Within PBEsol, CaH4S2Br2 (C2/m) is found to have a formation energy per atom of -0.81 eV atom⁻¹.

Within MACE-MPA-0 (machine-learned potential), Er2PdAg intermetallic (P4/mmm) is found to have a volume per atom of 22.3 Å^3/atom.

NiAg intermetallic (R-3m) was studied in TM, where its computed energy gap equals 0.00 eV.

Within SevenNet-0 (machine-learned potential), Nb6CN2 (P-31m) (remark: without LO-TO splitting) is found to have a maximum zone-center phonon frequency (no LO-TO splitting) of 544 1/cm.

rubidium lithium magnesium sulfide (RbLiMgS2) (I-4m2) was studied in r²SCAN, where its average lattice thermal conductivity at 300 K equals 2.554 W/(m·K), its lattice contribution to the thermal conductivity normal to the c axis at 300 K equals 3.346 W/(m·K), its κL along the c axis at 300 K equals 0.970 W/(m·K) and its average lattice thermal conductivity of the isotopically pure crystal at 300 K equals 2.632 W/(m·K).

Within r²SCAN, W3Rh intermetallic (Immm) is found to have an average DOS within approximately ±0.2 eV of the Fermi level of 0.875 states/eV per atom, a mean Fermi speed of 3.669 10⁵ m/s, a direction-averaged ωp of 5.231 eV and a mean ρ0 × λ over crystal directions of 8.402 10⁻¹⁶ Ω m².

Within HSE06, MgGa2SnN4 (Pmm2) is found to have a computed smallest direct gap of 1.719 eV.

Within HSE06, manganese gold sulfide (MnAu3S4) (I-42m) is found to have an average DOS within approximately ±0.4 eV of the Fermi level of 0.548 states/eV per atom, a spin polarization around the Fermi energy of 13.42 % and a largest local spin magnetic moment μ_spin of 4.254 μ_B.

Within PET-OMat-S (machine-learned potential), manganese gallium germanide (MnGaGe) (P4/nmm) ((100) in-plane biaxial strain of -1.2%) is found to have a strain energy of 2.155 meV per atom and an average in-plane normal stress (+ tensile, − compressive) of -1.992 GPa.

Within OFR2, Ni2CuAuSn8 (I4/mmm) is found to have an average DOS within approximately ±0.4 eV of the Fermi level of 0.431 states/eV per atom.

Na3RbAg2Bi2 intermetallic (Pm) was studied in PBEsol (remark: without LO-TO splitting), where its maximum zone-center phonon frequency (no LO-TO splitting) equals 177 1/cm.

Within r²SCAN, neodymia (C2/m) is found to have a magnetic moment per atom of 0.00 μ_B/atom.

CaCu2Sn2 intermetallic (C2/m) was studied in r²SCAN, where its average DOS within approximately ±0.2 eV of the Fermi level equals 0.352 states/eV per atom.

W3TiCN3 (Pmm2) was studied in PBEsol, where its volume per atom equals 9.9 Å^3/atom.

YNiHgSi2 (I-4m2) was studied in LDA, where its average DOS within approximately ±0.2 eV of the Fermi level equals 0.251 states/eV per atom.

PtNiCu2Al4 (Pmmm) was studied in BEEF-vdW, where its average DOS within approximately ±0.2 eV of the Fermi level equals 0.238 states/eV per atom.

TiTaNbMo3 (Cmm2) was studied in PET-MAD-S 1.6 (machine-learned potential), where its Hill shear modulus equals 53.08 GPa, its Young's modulus E in the Hill approximation equals 142.9 GPa, its νH equals 0.346, its speed of sound (longitudinal, polycrystalline) equals 4.693 km s⁻¹, its vt (polycrystal) equals 2.279 km s⁻¹ and its θD from elastic constants equals 299.4 K.

Li6S2Se (I4/mmm) was studied in optB88-vdW, where its hole eff. mass (directional harmonic avg.) equals 0.760 m0.

Within PBEsol, aluminium niobate (I-4m2) is found to have a volume per atom of 11.4 Å^3/atom.

calcium iridium zinc silicide (Ca2Ir2ZnSi) (P4mm) was studied in PET-MAD-S 1.6 (machine-learned potential), where its elastic modulus C44 equals 29.83 GPa, its νH equals 0.190, its speed of sound (longitudinal, polycrystalline) equals 3.623 km s⁻¹, its vt (polycrystal) equals 2.242 km s⁻¹ and its θD from elastic constants equals 267.3 K.

ZnAg3 intermetallic (Pmmm) was studied in SevenNet-0 (machine-learned potential), where its Hill shear modulus equals 11.68 GPa, its Young's modulus E in the Hill approximation equals 33.55 GPa, its νH equals 0.436, its speed of sound (longitudinal, polycrystalline) equals 3.323 km s⁻¹, its vt (polycrystal) equals 1.118 km s⁻¹ and its θD from elastic constants equals 146.4 K.

Within PET-OMat-S (machine-learned potential), ScIr2AgB2 (Cmmm) is found to have a formation energy per atom of -0.26 eV atom⁻¹.

NaBaLaWO6 (F-43m) was studied in MS1, where its volume per atom equals 15.8 Å^3/atom.

Within r²SCAN, Zn4Mg4S5Se3 (P3m1) is found to have a length of lattice vector a of 3.976 angstrom, a length of lattice vector c of 26.09 angstrom, a density of 3.515 g/cm^3 and a mean distance to the closest neighbouring atom of 2.406 angstrom.